{"formula": "Pb₃Si₂", "sg": "R3̄m", "xc": "HSE", "atomic volume [Å³ per atom]": 31.9}
{"formula": "HfSn2PtS8", "sg": "C2/m", "xc": "HSE", "lowest ω_opt(Γ) (< 0 if imaginary) [cm-1]": -25.49}